the decomposition of surface-bound CCHCHCHCC to surface-bound CHCHCHC and C2 on aluminum-terminated RuAl(100) was studied in RPBE//rev-vdW-DF2, where its forward barrier Ea,fwd, referenced to the adsorbed reactant equals 0.77 eV.
Within r2SCAN+rVV10, the reaction Hf(NMe2)4 → C8H23HfN4* + H* (by C-H scission; Hf(NMe2)4 = tetrakis(dimethylamido)hafnium) at a full inhibitor layer of iodoethane (bound by EtI → C2H5* + I*; 2.7 per nm²) on bare Cu(111) (1.48 nm² cell) (remark: the inhibitors move aside, over an unknown barrier) is found to have a d(C–H) of the reacting pair at the TS of 1.83 angstrom, a d(H–Cu) of the reacting pair at the TS of 1.74 angstrom and a d(C–Cu) of the reacting pair at the TS of 3.05 angstrom.
A neutral Te atom on Si's site in H/Si(001)-(2×1) (cell cross-section 2.36 nm² parallel to the surface) was studied in r2SCAN+rVV10, where its mean length of the Te atom's bonds to the host (in the ninth atomic layer) equals 2.67 Å and its mean length of the Te atom's bonds to the host (in the top atomic layer, without that site's H) equals 2.64 Å.
One Kr atom in amorphous SiO2 with one OH group to six Si (modelled as Si36O75H6) (at one cell's bottleneck, in a ring of 9 Si and 9 O atoms, centred 2.09 Å from the nearest atom of the undisturbed glass, closest contact Kr to O 2.74 Å, at the transition state) was studied in r2SCAN+rVV10 (remark: the glass is a bond-switching model), where its highest harmonic frequency of the guest (host atoms fixed) equals 190 1/cm and its 2nd highest harmonic frequency from the guest-only partial Hessian equals 110 1/cm.
the aqueous cleavage of the Sn-O bond of Sn(OH)3-OSn(OH)2CH3 (a cluster model of a tin-oxo resist) by acid hydrolysis with H3O⁺ (3 additional explicit water molecules, 1 M etchant, hydrolysis) was studied in PBE0-D3(BJ)/SMD//B3LYP-D4 (remark: this method missed its lab check; includes the metal's uptake of water; the metal may hold too few waters; forms with a further bridge, which can be much lower, were left out), where its ΔG of the reactant complex vs. separated reactants (25 °C) equals -45.3 kJ mol⁻¹, its Gibbs free energy of activation for Sn–O bond cleavage at 25 °C relative to the separated reactants equals 4.4 kJ mol⁻¹ and its G(product complex) − G(separated reactants) at 25 °C equals -31.3 kJ mol⁻¹.
Within B2GP-PLYP-D3(BJ)//ωB97X-D3(BJ), gaseous GaI (name: gallium monoiodide) (remark: not checked against measurements; the ion may have a lower form) is found to have an adiabatic ionisation energy of 9.02 eV.
F on O's site in amorphous InGaZnO4 (cooled at 270 K/ps) (at an O site originally bonded to Ga at 1.88 Å, Ga at 1.91 Å, Zn at 2.09 Å, In at 2.28 Å, Fermi level at the conduction band minimum, against ½F2 and ½O2) was studied in DD-PBE0 (remark: a learned potential made the glass; not checked against measurements; one site in one model; may include the glass's own relaxation), where its formation energy in charge state +1 equals -0.16 eV.
Within r2SCAN molecular dynamics, the recoil ejection of Cl from the surface of Si0.5Ge0.5(100)-(2×1), with one H on each dimer atom, then modified (added HCl: 1.6 per nm²) (kick along the outward normal to the Cl atom, which has 1 Cl-Si bond to the surface and is outermost, 1.22 nm² cell at 0 K, one trajectory after a recoil of 4.934 eV) is found to have a Cl height change z(10.24 fs) − z(0) of 0.51 angstrom, a Cl height change z(22.65 fs) − z(0) of 1.04 angstrom, a Cl height change z(38.05 fs) − z(0) of 1.57 angstrom, a Cl height change z(55.65 fs) − z(0) of 2.04 angstrom and a Cl height change z(77.65 fs) − z(0) of 2.51 angstrom.
Within a mean-field microkinetic model on RPBE//rev-vdW-DF2 (worse than guessing on published processes), thermal ALD of NiSi on Ni/Si-terminated NiSi(111) from Ni(CH2CHCH2)Cp, then SiH4, then H2 (doses: 10 Pa for 2 s then 100 Pa for 10 s then 100 Pa for 10 s, with 5 s purges) (remark: this model missed its lab check; the model has no sink for the precursor's carbon, so any that stays limits growth; no growth of NiSi, with solid SiC favoured; that may be false, as this functional puts deposition too far uphill; a gap in growth may be false, as a full layer can jam in the model) is found to have a net Ni deposition per ALD cycle at 400 °C of 0.00 atoms/nm² and a net Si deposition per ALD cycle at 400 °C of 0.00 atoms/nm².
Within r2SCAN-D4//ωB97X-D3(BJ), the gas-phase dissociative ionization e⁻ + MoO(Me-amd)2 → MoO(Me-amd) + Me-amd⁺ (rearranged) + 2 e⁻ (Me-amd: N,N'-dimethylacetamidinato) (remark: not checked against measurements) is found to have a thermodynamic threshold (T = 0 K) of 12.62 eV.
A Si atom (bonded to 2 H and 2 Cl) of intact adsorbed SiH2Cl2 on amorphous Al2O3 surface with F at an areal density of 7.2 atoms/nm² (adsorbed at a surface density of 0.90 × 10¹⁴ per cm²) was studied in HSE06 ΔSCF on r2SCAN+rVV10 geometries (remark: its lab check passed, but had no case like this; one small patch, and a learned potential made the glass; the surface is metastable, as it has a lower form), where its Si 2p3/2 XPS peak position on a binding-energy scale zeroed at the adsorbate-free surface's vacuum level and calibrated with one measured line equals 108.98 eV.
gaseous GeMe(CF3)⁻ (doublet, anion of: methyl(trifluoromethyl)germanium) was studied in ωB97X-D3(BJ), where its minimum center–ligand bond length r(Ge–C) equals 2.038 angstrom, its maximum centre-to-ligand Ge–C distance equals 2.088 angstrom and its angle between two Ge–C bonds equals 91 degrees.
Gd-doped wurtzite AlN with Gd on 16.7% of cation sites ((0001) thin film under -2% biaxial strain, one quasirandom Al40Gd8N48 supercell) was studied in PBEsol (remark: the same calculation in r2SCAN+rVV10 missed its lab check), where its electromechanical coupling factor kt² equals 4.8 %.
Nd-doped wurtzite GaN with Nd on 8.33% of cation sites (fully relaxed, single Ga44Nd4N48 SQS, single domain) was studied in r2SCAN+rVV10 (remark: this method missed its lab check), where its d33 piezoelectric coefficient equals 4.2 pm/V, its d31 piezoelectric coefficient equals -2.1 pm/V, its d15 piezoelectric coefficient equals -4.1 pm/V and its piezoelectric strain coefficient d33,f of a laterally clamped film, along c equals 2.85 pm/V.
Within optB88-vdW//rev-vdW-DF2, SiCl2CH3 on Si-terminated MnP-type RhSi(011), axes b < a < c (remark: the same calculation in rev-vdW-DF2 missed its lab check; some starts fell apart, so it may be short-lived) is found to have an energy of formation from CH4(g), SiH4(g), HCl(g) and H2(g) of -2.63 eV.
Within ωB97M-V//r2SCAN+rVV10, 1-octanethiol adsorbed on amorphous SiO2 with a methylated surface, used as a model of SiOCH, having 2.8 Si-CH3 and 1.4 OH per square nanometer (cell footprint 2.90 nm²) (remark: not checked against measurements; one patch of a glass that a learned potential made; the slab may have a lower form) is found to have a non-dissociative adsorption energy (negative if bound) of -0.92 eV.
Within RPBE//rev-vdW-DF2, the surface reaction NHN_ads → NH_ads + N_ads on single-crystal Ir(211) is found to have a forward barrier Ea,fwd, referenced to the adsorbed reactant of 0.98 eV.
Within HSE06 on r2SCAN+rVV10 geometries, a polar o-phase (Pca21) HfO2 (011) film with 8 layers of metal ions and vacuum on both sides (P along c, 1 Cl⁻ added to the P+ surface and 1 H⁺ to the P− surface per 37 Å²) (remark: not checked against measurements; sensitive to the arrangement of H) is found to have an E_vac(P+ face) − E_vac(P− face) of 2.89 eV.
Within LC-ωPBE-D3(BJ)/SMD//B3LYP-D4, the aqueous cleavage of the Si-O bond of SiH-O at a corner of the cage Si4O6, whose other corners bear H (a cluster model of hydrogen silsesquioxane) by water (helped by H3PO4) (extra explicit waters: 3, etchant: 1 M, mechanism: associative) (remark: this method missed its lab check) is found to have a free energy of adduct intermediate IM3 with respect to the isolated reactants at 25 °C of 35.2 kJ mol⁻¹, a Gibbs energy of the fourth transition state relative to the separated reactants (Si-O breaks and 3 H transfers, 25 °C) of 43.7 kJ/mol and a G(product complex) − G(separated reactants) at 25 °C of -53.6 kJ mol⁻¹.
Within r2SCAN+rVV10//rev-vdW-DF2, H scission step AlH3(N(CH3)3)* → AlH2(N(CH3)3)* + H* on the (110) facet of W (remark: the same calculation in rev-vdW-DF2 missed its lab check; it probably has a faster way to split) is found to have a forward barrier Ea,fwd, referenced to the adsorbed reactant of 0.09 eV and a saddle-point energy with respect to the gaseous reactant of -4.33 eV.
Within r2SCAN+rVV10, a free-standing (110) slab of tetragonal (P42/nmc) ZrO2 with 6 cation layers (indexed with a = 3.6 Å, b = 3.6 Å, c = 5.2 Å, coverage of 3 H2O per 26 Å² on each surface) (remark: not checked against measurements) is found to have a (d_1,2 − d_bulk)/d_bulk for cation planes numbered from the surface (mean over both sides of the slab) of 0.0 %, a (d_2,3 − d_bulk)/d_bulk for cation planes numbered from the surface (mean over both sides of the slab) of -0.2 % and a (d_3,4 − d_bulk)/d_bulk for cation planes numbered from the surface (mean over both sides of the slab) of 0.2 %.
Within LAK + a wind-force scattering model, the migration of a substitutional Ge impurity atom into a neighboring V_Rh in Rh in Fm-3m, cubic (d = 2.69 Å, Δ(x, y, z) = (0, 0.5, 0.5) in fractional coordinates) (remark: the same calculation in r2SCAN missed its lab check; its sign is often wrong in transition metals) is found to have a K (= Z*w·ρ, j ∥ jump direction, negative along the electron flow) of 54 μΩ cm.
Within ωB97X-D3(BJ), gaseous MnMe(CO)2⁻ (quartet, anion of: dicarbonyl(methyl)manganese) is found to have a Mn Hirshfeld charge of 0.06 e, a Hirshfeld charge on the CH₃ ligand of -0.40 e, a net charge on each carbonyl ligand from Hirshfeld population analysis of -0.33 e, a net Hirshfeld spin population at the Mn site of 3.67, a Hirshfeld spin on the Me ligand of 0.05 and a ρ_spin per CO ligand (Hirshfeld) of -0.36.
Within rev-vdW-DF2, a Ru cluster of 3 atoms on the Si(111) surface, each top Si site bearing a single CH3 (lowest-energy geometry found, no chemical reaction with the support) (remark: the same calculation in r2SCAN+rVV10 missed its lab check; rests on an intact structure that is metastable against reacting with the surface) is found to have an energy per atom relative to the bulk metal of 4.27 eV and a per-atom atomisation energy of the adsorbed cluster into gas-phase atoms, leaving the clean slab of 2.89 eV.
one N atom replacing one O atom in amorphous In-Ga oxide (In:Ga atomic ratio 1:1) (on a host O site, original nearest neighbours Ga (1.84 Å), Ga (1.86 Å) and In (2.08 Å)) was studied in HISS (remark: a learned potential made the glass; not checked against measurements, and a related check on crystals missed; a single hole may be bound too weakly; one site in one model), where its correlation energy U including structural relaxation equals 0.33 eV.
Within scalar-relativistic r2SCAN, an isolated pair of neutral Mn and Y atoms (lowest electronic state found, spin-unrestricted) is found to have an expectation value of the S² operator with the atoms 0.6 Å apart of 0.06, an expectation value of the S² operator with the atoms 0.7 Å apart of 0.49, an expectation value of the S² operator with the atoms 0.8 Å apart of 0.00, an expectation value of the S² operator with the atoms 0.9 Å apart of 0.00, an expectation value of the S² operator with the atoms 1 Å apart of 0.00 and an expectation value of the S² operator with the atoms 1.1 Å apart of 0.00.
Within optB88-vdW//rev-vdW-DF2, the reaction ring-C6* → chain-C6* on Al/Ni-terminated NiAl(110) (chain-C6: a chain of bare carbon atoms, ring-C6: a ring of bare carbon atoms) (remark: not checked against measurements) is found to have a ΔE of reaction with adsorbates at infinite separation of -1.19 eV.
A Ru-for-Si substitution in 4H-SiC (most stable geometry for each charge state) was studied in HSE06 (remark: not checked against measurements), where its formation enthalpy change ΔHf of the defect (q = -1, EF = E_VBM) at -1.5% hydrostatic volumetric strain equals 133 meV, its formation enthalpy change ΔHf of the defect (q = -1, EF = E_VBM) at +1.5% hydrostatic volumetric strain equals -129 meV, its ΔE_form (-2% biaxial strain, (001) plane, q = -1, EF at VBM) equals 128 meV, its ΔE_form (+2% biaxial strain, (001) plane, q = -1, EF at VBM) equals -312 meV, its change in defect formation energy at -1% strain under uniaxial stress along [100] for charge state -1, most favorable orientation, Fermi level at the VBM equals -28 meV and its change in defect formation energy at +1% strain under uniaxial stress along [100] for charge state -1, most favorable orientation, Fermi level at the VBM equals -81 meV.
Within optB86b-vdW, an antiparallel bilayer of HfS2 on H-MoTe2 in AbA CbA stacking (stacking notation starts at the bottom, capitals mark anions, common in-plane lattice imposed on the layers) (remark: not checked against measurements; rough, as the gap is nearly or fully closed) is found to have an E_VBM − E_vac (top side) of -5.412 eV and a conduction band edge with respect to the vacuum level above the slab of -5.387 eV.
Within r²SCAN, the bcc Mo(110) / 12.5 B atoms per nm² / bcc Mo(110) junction (listed from the bottom up, close-packed rows parallel) (remark: this method missed its lab check; an idealized interface) is found to have a work of separation along the weakest cleavage plane of 5.25 J/m².
Interstitial N in cubic Y2O3 in Ia-3 was studied in HSE06 (remark: a lower state may be missing; this method missed its lab check on levels), where its PL FWHM (300 K, hole capture, initial charge -1) equals 0.83 eV.
the elementary step CH3C(O)NC* + O* → CH2C(O)NC* + OH* on Ni(111) was studied in r2SCAN+rVV10//rev-vdW-DF2 (remark: not checked against measurements), where its ΔE of reaction with adsorbates at infinite separation equals 0.59 eV.